Simulation summary

formula  case  method  remark  result
silanol-terminated SiO₂ (α-cristobalite, (101) face) with 4.9 single ≡Si–OH sites per nm²  Zr atom (in C6H20HfN3O3Zr; bonded to 3 O, and to 2 O of the surface) of the adsorbed product of the step Zr-O-H* + Hf(NMe2)4 → Zr-O-Hf(NMe2)3* + HNMe2 (earlier: ZrCl4 binds at O-H and loses Cl as HCl, then H2O replaces the grafted group's Cl with OH, releasing HCl (three times)), surface coverage 0.61 nm⁻²  r2SCAN+rVV10  the product may have lower forms  shortest bond length Zr-O 1.92 Å; longest bond length Zr-O 2.06 Å; shortest bond length Zr-O (to the surface) 1.97 Å; longest bond length Zr-O (to the surface) 2.33 Å; height above the adsorbate-free surface's top heavy atom 1.2 Å
(101̄0) face of AlN whose topmost Al atoms each carry one NH₂ and whose topmost N atoms each carry one H  band of the bend of NH bonded to three Al (the higher in wavenumber of 2 such; one mode per cell) at the reacting site before the step N-H* + Hf(NEtMe)4 → N-Hf(NEtMe)3* + HNEtMe, in-plane cell area of 0.9 nm²  PBEsol  not checked against measurements  infrared intensity (per cell, field normal to the surface) 0.0 km/mol
solid Ti(C5H4SiMe3)(C7H7) (C5H4SiMe3 has SMILES C[Si](C)(C)c1cc[cH-]c1, C7H7 has SMILES C1=CC=C[CH-]C=C1)  hypothetical molecular crystal isostructural with its zirconium counterpart, space group P21/c, 4 formula units per primitive cell  rev-vdW-DF2  this method missed its lab check on differences between like compounds; this functional's sublimation energies depend on the pseudopotentials  static sublimation energy (no vibrations) 112.1 kJ/mol; sublimation enthalpy at 298 K 106.6 kJ/mol; energy to separate the crystal into unrelaxed molecules 115.0 kJ/mol; energy change of a free molecule on relaxing from its shape in the crystal -3.0 kJ/mol
F-terminated bixbyite In₂O₃(111) (3.4 F nm⁻²)  reaction In* + 3 F* + 2 H(Me2amd)(g) → In vacancy + InF(Me2amd)2(g) + 2 HF(g) (Me2amd = N,N'-dimethylacetamidinate) at a top In atom (originally bonded to 3 O and 3 F), surface area of 1.78 nm² per cell  rev-vdW-DF2//r2SCAN+rVV10  r2SCAN+rVV10 missed its lab check on which materials etch  overall reaction energy per atom removed 4.80 eV
asymmetric 48.2° grain boundary (5 -7 1)/(-1 -1 1) (Σ15) in fluorite CoSi2  -  r2SCAN  not checked against measurements  grain boundary energy 1.15 J/m²
single Ru adatom on the Ta(110) surface alloy with 25 at.% Ti in the outermost layer  -  PBEsol  the same calculation in r2SCAN+rVV10 missed its lab check on metal adatoms; the added element's arrangement is assumed  adsorption energy from the free atom (negative if bound) -7.830 eV
a Si dangling bond (backed by three O) with P in place of the Si near the interface of SiO2 on Si(110)  4.3 Å into the amorphous SiO2 from interface 2  HISS  one site in one model; shallow levels aren't counted  stable charge across the gap of Si 0.00 e
beta-silicon nitride  complex formed by B on the Si site and a N vacancy (B_{Si}–V_{N}), -1 charge state, spin-1/2, at the N site with 3 Si neighbors at an average distance of 1.73 Å, near-Cs symmetry  PBEsol on HSE06 geometries  this charge is never the stable one  net spin on all the B atoms 0.01 electrons; net spin on all the N atoms 0.30 electrons; net spin on all the Si atoms 0.69 electrons
Lu- and Ta-codoped o-Hf₀.₅Zr₀.₅O₂ (Pca2₁), Lu at 12.5% and Ta at 12.5% of the cation sublattice  zero external stress, random alloy modelled by one Hf₁₂Zr₁₂Lu₄Ta₄O₆₄ SQS  HSE06 on r2SCAN+rVV10 geometries  not checked against measurements  calculated band gap (counting any defect levels) 5.20 eV
gas-phase reaction Cr(CO)5(NMe3) → Cr(CO)4(NMe3) + CO  -  a collision-limit estimate on CCSD(T)//PBE0-D3(BJ)  not checked against measurements; the program warned about an electronic state  log10 of an upper bound on the high-pressure rate constant in s⁻¹ (200 °C) 3.8; log10 of an upper bound on the high-pressure rate constant in s⁻¹ (300 °C) 6.5; log10 of an upper bound on the high-pressure rate constant in s⁻¹ (400 °C) 8.4
interstitial H near the interface of HfO2/SiO2 on Si0.75Ge0.25(001) strained to Si  0.4 Å into the Si0.75Ge0.25 from interface 4, the lower (001) face of Si0.75Ge0.25 against SiO2, bonded to 2 Si at charge +1, bonded to 1 Si at charge -1  r2SCAN  one site in one model; the same calculation in HSE06 missed its lab check  transition level above valence band of Si0.75Ge0.25 (+1/-1) 0.19 eV
reaction IrF₂(g) + e⁻ → IrF⁺(g) + F(g) + 2e⁻  -  CCSD(T)//ωB97X-D3(BJ)  not checked against measurements  thermochemical threshold energy at 0 K 14.25 eV